## clean Cu(111), reaction Ta(NMe2)5 → C10H29N5Ta* + H* (by C-H scission; Ta(NMe2)5 = pentakis(dimethylamido)tantalum) at a full inhibitor layer of acetylacetone (enol) (bound by Hacac → C5H7O2* + ½ H2; 2.7 per nm²), A = 1.48 nm² per cell
r²SCAN+rVV10 results
remark: an unconfirmed saddle; the inhibitors move aside, over an unknown barrier
Bader charge on the reacting C atom in the transition state: 0.58 e
Bader charge on the reacting H atom in the transition state: -0.25 e

## SiI2(a) → SiI(a) + I(a) on the Si-terminated (112) face of the tetragonal polymorph of MoSi2
rev-vdW-DF2 results
remark: this method missed its lab check; a pose with a barely broken bond is lower
transition-state energy relative to the adsorbed reactant: 0.04 eV

## clean C54-TiSi2(001), N atom (bonded to 2 C and Hf, and to Ti of the surface; one of 2 alike) of intact adsorbed HfCp(NMe2)3, adsorption density 0.64 nm⁻²
RPBE ΔSCF on r²SCAN+rVV10 geometries results
remark: its lab check passed, but had no case like this; the thin slab distorts; the surface is metastable, as it has a lower form; partly dissociated, with a bond stretched by over 18%
N 1s XPS peak position on a Fermi-referenced binding-energy scale calibrated with one measured line: 398.46 eV

## gas-phase electron-impact dissociative ionization As(O)H + e⁻ → H⁺ + AsO + 2e⁻
ωB97M-V//ωB97X-D3(BJ) results
remark: not checked against measurements
0 K thermochemical threshold energy: 15.93 eV

## single Mg atom on suspended h-BN monolayer with a tetravacancy centred on one N whose 6 edge atoms are each terminated by one H
rev-vdW-DF2 on r²SCAN+rVV10 geometries results
remark: the same calculation in r2SCAN+rVV10 missed its lab check
binding energy at the most stable site, relative to the free atom (positive = bound): 0.19 eV
penetration transition-state energy vs. free atom: 1.69 eV
energy change from an adatom on the pristine sheet to the most stable site: -0.04 eV
energy at the top of the pass-through path measured from the adatom state on the pristine monolayer: 1.84 eV

## Ir1 O2 in P42/mnm, #136, hydrogen trapped by the iridium vacancy, H in 1-fold O coordination
r²SCAN+rVV10 on rescaled r²SCAN geometries results
remark: not checked against measurements
binding energy E_b between the vacancy and the H interstitial (zero-point vibrations omitted, positive if binding is favourable): 1.92 eV
vacancy trap binding energy for the hydrogen interstitial (attraction positive, r2SCAN ZPVE included): 1.96 eV

## 5-layer stack of MoS2 in AbA BcB CaC BcB CbC stacking, stacking listed bottom to top, anions in uppercase
r²SCAN+rVV10 results
a (fixed at the monolayer value): 3.171 Å

## the reaction CH3C* → CH2C* + H* on Al-terminated θ-CuAl2(001)
optB88-vdW//rev-vdW-DF2 results
remark: the same calculation in rev-vdW-DF2 missed its lab check; the surface itself rearranges
transition-state energy relative to the adsorbed reactant: 1.29 eV